ZnO (zinc monoxide) [P6₃mc, hexagonal], intrinsic I_2 fault on the (0001) plane, 2% biaxial compressive strain in the plane, periodic repeat of 48 Å; TASK on r2SCAN geometries (remark: not checked against measurements); theoretical band gap of the perfect crystal 2.184 eV
CdTe (cadmium(II) telluride) [F4̄3m, cubic], shifted (110) APB, laterally translated relative to the ideal structure, repeat distance of 30 Å; r²SCAN (remark: not checked against measurements); theoretical band gap of the perfect crystal 1.173 eV
SiC [P63mc], I2 stacking fault on (0001), repeated every 50 Å; TASK on r2SCAN geometries (remark: not checked against measurements); theoretical band gap of the perfect crystal 3.053 eV
AlSb (aluminium antimonide) [F4̄3m, cubic], intrinsic-type stacking fault on the (111) plane, 2% biaxial compressive strain in the plane, periodic repeat of 50 Å; HSE06 on r2SCAN geometries (remark: not checked against measurements); theoretical band gap of the perfect crystal 1.582 eV
CdS [P63mc], I3 (T2) stacking fault on (0001), repeated every 54 Å; TASK on r2SCAN geometries (remark: not checked against measurements); theoretical band gap of the perfect crystal 2.770 eV
Ge (germanium) [Fd3̄m, cubic], coherent (111) twin boundary, in-plane biaxial strain of +2% (positive = tensile), periodic array with 36 Å spacing; HSE06 on r2SCAN geometries (remark: not checked against measurements; the cell has little or no gap); theoretical band gap of the perfect crystal 0.238 eV
GaP (gallium monophosphide) [P6₃mc, hexagonal], (101̄0) inversion domain boundary with the IDB* structure, spacing between periodic images d = 30 Å; HSE06 on r2SCAN geometries (remark: not checked against measurements); theoretical band gap of the perfect crystal 2.176 eV
GaN [P63mc], inversion domain boundary of the type IDB* on (11-20), repeated every 30 Å; HSE06 on r2SCAN geometries (remark: not checked against measurements); theoretical band gap of the perfect crystal 3.214 eV
InP (indium monophosphide) [F4̄3m, cubic], coherent (111) twin boundary, rotation twin, in-plane biaxial strain of −2%, repeat distance 34 Å along the normal; HSE06 on r2SCAN geometries (remark: not checked against measurements); theoretical band gap of the perfect crystal 1.414 eV
BN (boron nitride) [F4̄3m, cubic], (111) extrinsic stacking fault, spacing between periodic images d = 52 Å; HSE06 on r2SCAN geometries; theoretical band gap of the perfect crystal 5.789 eV
InSb (indium monoantimonide) [F4̄3m, cubic], coherent (111) twin boundary, rotational twin, out-of-plane strain of −3%, with the work done against the resulting stress, held constant, included, one boundary per 36 Å; HSE06 on r2SCAN geometries (remark: not checked against measurements); theoretical band gap of the perfect crystal 0.322 eV
ZnS (zinc monosulfide) [P6₃mc, hexagonal], (112̄0) PSF, displacement vector 1/2[11̄01], one fault every 31 Å; r²SCAN (remark: not checked against measurements); theoretical band gap of the perfect crystal 2.784 eV
GaAs (gallium monoarsenide) [F4̄3m, cubic], coherent (111) twin boundary, rotation twin, in-plane biaxial strain of −2%, repeat distance 36 Å along the normal; r²SCAN (remark: not checked against measurements); theoretical band gap of the perfect crystal 1.093 eV
ZnTe [F-43m], shifted antiphase boundary on (110), after sliding sideways from the ideal structure, repeated every 30 Å; HSE06 on r2SCAN geometries (remark: not checked against measurements); theoretical band gap of the perfect crystal 2.238 eV
GaSb [F-43m], inclusion of four hexagonally stacked layers on (111), both faces together, repeated every 57 Å; HSE06 on r2SCAN geometries (remark: not checked against measurements); theoretical band gap of the perfect crystal 0.764 eV